First-principles data

| formula | symmetry | system | functional | remark | electron band mass [m₀] | measured |
|---|---|---|---|---|---|---|
| MgZnF4 | I41/a | - | PBE | - | 0.50 | - |
| W3MoO12 | P4 | -1% biaxial strain in the (001) plane | r2SCAN+rVV10 | - | 0.29 | - |
| WMo3S7Te | P3m1 | - | LDA | doubtful | 0.69 | - |
| SnPtSe4 | - | two-dimensional crystal | PBE | doubtful | 0.45 | - |
| Ca2ZrTiO6 | P4mm | - | r2SCAN | doubtful | 0.93 | - |
| Ba5Cl2Br8 | P4/n | - | PBE | - | 0.75 | - |
| MgCdZn4O6 | R3 | - | PW91 | - | 0.18 | - |
| Nb2O5 (niobium pentoxide) | P2/m | -3% [010] uniaxial strain | r2SCAN | doubtful | 0.96 | Nb2O5 (α): electron mass = 4 m_e (oxygen-deficient, n-type, Seebeck effect) |
| SnC | P63mc | +3% uniaxial strain along [1-100], other dimensions held | PBEsol | - | 0.07 | - |
| GeSc2TiO6 | R3 | - | r2SCAN | doubtful | 2.53 | - |
| Ge4S2SeTe | Pm | - | LDA | doubtful | 0.47 | - |
| GeSiC2 | P-4m2 | (001)-plane biaxial strain: -0.75% | PBE+D3 | - | 0.29 | - |
| SnPbSTe | R3m | - | mBJ | - | 0.42 | - |
| Sc3In2N5 | C2/m | - | PBE | doubtful: the differences between the cells may be largely numerical noise or rounding | 0.53 | - |
| W2MoO9 | P-3m1 | - | r2SCAN | doubtful | 0.25 | - |
| GaAl3As3Sb | Pmm2 | - | PBEsol | - | 0.11 | - |
| Pb2ZrTiO6 (PZT 50/50) | Pmm2 | - | PBE | doubtful | 1.01 | - |
| GeSc2Se2Te2 | I-4m2 | +2.25% uniaxial strain along [100], other dimensions held | r2SCAN | - | 0.41 | - |
| PbB2GeO6 | R-3 | - | PBE | - | 0.56 | - |
| InGa3P4 | Cm | (100)-plane biaxial strain: +1.2% | PBE | doubtful: the cell isn't fully relaxed | 0.07 | - |
| InAlS3 | R3c | (0001)-plane biaxial strain: +2% | PBEsol | - | 0.13 | - |
| alpha-silicon nitride | - | (0001)-plane biaxial strain: +1.5% | PBEsol | - | 0.72 | Si3N4 (amorphous): electron mass = 0.5 m_e (film, approximate value) |
| CuAg2TeS3I | Cm | - | PBE | - | 0.25 | - |
| Ga3PAs2 | Cmc21 | - | r2SCAN | - | 0.16 | - |